Simulation summary

| Formula | Space group | System | Method | Lowest optical phonon frequency at Γ (imaginary shown as negative) [cm^-1] |
|---|---|---|---|---|
| LiSrGaP2 | No. 119 | +1% uniaxial deformation along [110] | DFT-PBEsol | 76.85 |